First-principles data

Formula, Space group, Method, Remark, Net moment [μB/atom]
Co5Sc4Ti, P4/mmm, DFT-r2SCAN, -, 0.17
Al2BeN4Si, Pmn2_1, DFT-r2SCAN, -, 0.00
ferroelectric LiO3Ta, R3c, DFT-r2SCAN, -, 0.00
Sb3Se6Y, P2_1/m, r²SCAN+rVV10, -, 0.00
In3S, R-3m, r²SCAN+rVV10, -, 0.00
GaLi2Rh, F-43m, DFT-r2SCAN, -, 0.00
Te8V5, C2/m, r²SCAN+rVV10, -, 0.71
CdF6LiV, P-31c, DFT-HSE06, the magnetic order is undecided, 0.22
BiIn2Sb, I-42d, r²SCAN+rVV10, -, 0.00
Ti2O(PO4)2·2H2O, P-1, r²SCAN+rVV10, -, 0.00
zinc blende GaP, F-43m, DFT-r2SCAN, -, 0.00
P2Pd, C2/c, DFT-r2SCAN, -, 0.00